Within r2SCAN, the (110) surface plane of ordered In0.5Ga0.5N (Pna2_1) is found to have a surface energy γ of 1.70 J m⁻².

Within r2SCAN, the (100) surface plane of O4RhTa (I4_1md) is found to have a surface energy γ of 1.24 J m⁻².

The (2-1-12) surface plane of Cu2S (P-31c) was studied in r2SCAN (remark: perhaps lowered by a distortion), where its surface energy γ equals 0.09 J m⁻².

The (001) surface plane of CrGa16Ni7S32 (C2/m) was studied in r2SCAN+rVV10, where its surface energy γ equals 0.13 J m⁻².

Within r2SCAN, the (100) surface plane of ordered Ga0.875Al0.125P (F-43m) is found to have a surface energy γ of 1.25 J m⁻².

Within r2SCAN, the (2-23) surface plane of Ga5N7TiZn (P1) is found to have a surface energy γ of 1.96 J m⁻².

Within r2SCAN, the (100) surface of La3GeC (Pnma) is found to have a surface energy γ of 0.63 J m⁻².

Within r2SCAN+rVV10, the (100) surface plane of O5SbV (C2/c) is found to have a surface energy γ of 0.88 J m⁻².

The (001) surface of Cs2Cd3Te4 (Ibam) was studied in r2SCAN, where its surface energy γ equals 0.18 J m⁻².

The (11-22) surface plane of Cr2Ge3Ti3 (P6_3/mcm) was studied in r2SCAN, where its surface energy γ equals 1.61 J m⁻².

The (20-23) surface plane of PbPd2Sm (P6_3/mmc) was studied in r2SCAN, where its surface energy γ equals 1.12 J m⁻².

Within r2SCAN, the (110) surface plane of Cu3OPSe3 (Cm) (remark: may be polar) is found to have a surface energy γ of 0.38 J m⁻².

The (211) surface plane of BeCuNaS4Sn (I-4) was studied in r2SCAN (remark: may be polar), where its surface energy γ equals 0.44 J m⁻².

Within r2SCAN+rVV10, the (010) surface plane of AsIn3Te3 (Cm) is found to have a surface energy γ of 0.49 J m⁻².

Within r2SCAN, the (101) surface plane of LiO8Pa2Ta (P-42m) is found to have a surface energy γ of 0.89 J m⁻².

Within r2SCAN+rVV10, the (210) surface plane of AuCu3I4 (P-43m) is found to have a surface energy γ of 0.24 J m⁻².

Within r2SCAN+rVV10, the (01-1) surface plane of O4Tl2W (P-1) is found to have a surface energy γ of 0.39 J m⁻².

The (11-1) surface of Ag8Mg16Ga7SnPS31 (Cm) was studied in r2SCAN, where its surface energy γ equals 0.57 J m⁻².

Within r2SCAN, the (100) surface plane of O4PbU (Pbcm) is found to have a surface energy γ of 0.29 J m⁻².

The (11-20) surface plane of N2NiO6 (R-3) was studied in r2SCAN+U+rVV10, where its surface energy γ equals 0.57 J m⁻².

The (11-20) surface plane of CuO14Pb3Ru4 (R-3m) was studied in r2SCAN, where its surface energy γ equals 1.06 J m⁻².

The (111) surface plane of CMo6Ni6 (Fd-3m) (no spin) was studied in r2SCAN, where its surface energy γ equals 2.92 J m⁻².

The (130) surface of FeO(ClO4) (C2/c) was studied in r2SCAN+U+rVV10, where its surface energy γ equals 0.26 J m⁻².

Within r2SCAN, the (111) surface of TlBa2TaO6 (Fm-3m) (remark: may be polar) is found to have a surface energy γ of 1.38 J m⁻².